RbTcF₆ (space group Fm3̄m) by PBEsol -> minimum optical phonon frequency ω_min at the Γ point (imaginary modes negative) 13.16 1/cm
Zr₂S (space group P6₃/mmc) by PET-OMAD-S (machine-learned potential) -> minimum optical phonon frequency ω_min at the Γ point (imaginary modes negative) 66.88 1/cm